crystal, system, theory, remark, result
"one aluminum atom on an unsupported 1T-HfS2 monolayer with two sulfur vacancies, one on each side, at the closest possible distance", -, r2SCAN+rVV10, this method missed its lab check, "binding energy (at its deepest site, against the free atom, positive if bound) 2.91 eV; energy relative to the free atom (at the transition state for passing through) -2.02 eV; energy relative to bulk Al (at its deepest site) 0.83 eV; energy relative to bulk Al (at the transition state for passing through) 1.71 eV; energy relative to an adatom on the pristine sheet (at its deepest site) -0.56 eV; energy relative to an adatom on the pristine sheet (at the transition state for passing through) 0.32 eV"
wet-etch step in which aqueous HF2⁻ breaks the Si-Sn bond of the SiGeSn cluster model SiF3-SnH3, "3 extra explicit H2O, [etchant] = 1 M, associative pathway", LC-ωPBE-D3(BJ)/SMD//B3LYP-D4, this method missed its lab check, "Gibbs energy of the reactant complex relative to the separated reactants (25 °C) 23.7 kJ/mol; Gibbs energy of the first intermediate relative to the separated reactants (adduct, 25 °C) -6.6 kJ/mol; Gibbs energy of the second transition state relative to the separated reactants (Si-F forms and H transfer, 25 °C) 13.3 kJ/mol; Gibbs energy of the second intermediate relative to the separated reactants (adduct, 25 °C) -4.1 kJ/mol; Gibbs energy of the third transition state relative to the separated reactants (Si-Sn breaks, 25 °C) 18.0 kJ/mol; Gibbs energy of the third intermediate relative to the separated reactants (with the bond broken and a new group on the center, 25 °C) 4.8 kJ/mol"
the reaction CH3NCHO* → CH3NCO* + H* on Cu(111), -, RPBE//rev-vdW-DF2, not checked against measurements, reaction energy (each species adsorbed separately) 0.91 eV
gas-phase dissociative ionization e⁻ + iPr → CMe2⁺ + H + 2 e⁻, parent molecule: isopropyl radical, r2SCAN-D4//ωB97X-D3(BJ), not checked against measurements, thermochemical threshold energy at 0 K 11.78 eV
rock salt GaN with Zn on 12.5% of the cation sites and compensating vacancies on 4.17% of the N sites, "stress-free, one quasi-random Ga42Zn6N46 cell", DFT-LDA, not checked against measurements, lattice constant a 4.214 Å
the gas-phase dissociative ionization e⁻ + Co(SiCl3)(CO)2 → Co(SiCl3)(CO) + CO⁺ + 2 e⁻, -, r2SCAN-D4//ωB97X-D3(BJ), not checked against measurements; a ground state's spin is unsure, thermochemical threshold energy at 0 K 15.20 eV
"NiAl (CsCl prototype), Σ3 (112)[1-10] symmetric tilt grain boundary, Ta on Ni site", "segregation site: most compressed Ni, boundary area per solute atom = 0.80 nm²", DFT (r2SCAN), not checked against measurements, segregation energy from a substitutional site in bulk NiAl (negative if bound) 0.05 eV
CH3CC* → CH2CC* + H* on Al/Sc-terminated Al3Sc(111), -, optB88-vdW//rev-vdW-DF2, the same calculation in rev-vdW-DF2 missed its lab check, activation barrier from the adsorbed reactant 1.00 eV